With HLE16, we obtain for RbHg$_2$ScTe$_4$ (space group No. 23) a computed band gap of 1.50 eV.